Computed values

Hf2TiNiSi8 (Pm), +4.5% biaxial strain in the (001) plane by PBE -> density of electronic states g(E) within roughly 0.4 eV on either side of the Fermi level 0.332 states/eV per atom
InCuO (C2/c), at 10 GPa by r2SCAN (remark: doubtful: the average over energy may be far from the value at the Fermi level itself, and can even change the other way) -> density of electronic states g(E) within roughly 0.4 eV on either side of the Fermi level 0.169 states/eV per atom
Mo3ReS6Se2 (Cm), +3% [100]/[010] shear strain by GFN1-xTB (tight binding) -> density of electronic states g(E) within roughly 0.4 eV on either side of the Fermi level 0.237 states/eV per atom
Si8C7Ge (P3m1), at 2 GPa by LDA -> density of electronic states g(E) within roughly 0.4 eV on either side of the Fermi level 0.109 states/eV per atom
MnCo (R-3m), +2% uniaxial strain along [11-20], other dimensions held by PBE -> density of electronic states g(E) within roughly 0.4 eV on either side of the Fermi level 1.635 states/eV per atom, spin polarisation in the vicinity of the Fermi level 6.58 %, largest single-site spin moment (m_max) 0.760 μB, energy relative to the unstrained structure 4.746 meV atom⁻¹, uniaxial tensile stress (negative in compression) 7.486 GPa
In (Pmmn), at 1 GPa by PBE -> density of electronic states g(E) within roughly 0.4 eV on either side of the Fermi level 0.450 states/eV per atom, ΔH relative to Pm-3m -109.6 meV atom⁻¹
Ag2AuSn (P3m1), external pressure of 8 GPa by optB88-vdW -> density of electronic states g(E) within roughly 0.4 eV on either side of the Fermi level 0.299 states/eV per atom
TaNbMo2Al12 (Pmmm), -3.6% uniaxial strain parallel to [100] by PBEsol -> density of electronic states g(E) within roughly 0.4 eV on either side of the Fermi level 0.350 states/eV per atom, energy relative to the unstrained structure 8.756 meV atom⁻¹, uniaxial tensile stress (negative in compression) -5.161 GPa
Be2PdZnAl2 (Pm) by r2SCAN -> density of electronic states g(E) within roughly 0.4 eV on either side of the Fermi level 0.294 states/eV per atom
TaMo3Se8 (P-6m2), (0001)-plane biaxial strain: +0.8% by GFN1-xTB (tight binding) -> density of electronic states g(E) within roughly 0.4 eV on either side of the Fermi level 0.288 states/eV per atom, energy relative to the unstrained structure 1.334 meV atom⁻¹, direction-averaged in-plane stress σip (positive for tension) 1.247 GPa
TiMoN2 (P-6), +4.5% biaxial strain parallel to (0001), zero out-of-plane strain by optB88-vdW -> density of electronic states g(E) within roughly 0.4 eV on either side of the Fermi level 0.221 states/eV per atom
HfMoN2 (P-6) by TPSS -> density of electronic states g(E) within roughly 0.4 eV on either side of the Fermi level 0.200 states/eV per atom